r²SCAN run on Ca2GaIrO6 in P21/c finished: maximum magnetic moment on an individual atom = 0.78 μB, μ_0M_s = 0.00 T, lowest energy among non-FM spin configurations, referenced to FM = -16 meV per magnetic atom
r²SCAN run on Ta5TiC3 in No. 12 finished: v_F (rms) = 4.66 10⁵ m/s, a-axis plasma frequency = 4.17 eV, b-axis plasma energy ħω_p = 3.78 eV, c-axis plasma frequency = 3.71 eV